We ran DFT-PBEsol on zircon-type YbAsO4 (+3% uniaxial strain along [001], other dimensions held) (remark: 4f levels left out) and found that its energy relative to the unstrained structure is 10.94 meV atom⁻¹ and its σ (uniaxial, tension positive) is 9.280 GPa. When NaTl2TaSe4 (sodium thallium tantalum selenide) (space group I-42m) is calculated with GAM (remark: without LO-TO splitting), the highest Γ-point phonon frequency is 255 cm⁻¹. When TiV2Co intermetallic (space group Immm) is calculated with DFT-r2SCAN, the density of states N(E) averaged over approximately E_F ± 0.2 eV is 0.811 states/eV per atom, the average v_F is 3.013 10⁵ m/s, the polycrystalline shear modulus in the Voigt-Reuss-Hill approximation is 75.94 GPa, the E_Hill is 201.4 GPa, the ν (Hill average) is 0.326 and the aggregate compressional wave velocity V_P is 6.664 km s⁻¹. When SnPt2SSe5 (space group P3m1) is calculated with rev-vdW-DF2, the formation enthalpy is -0.39 eV/atom.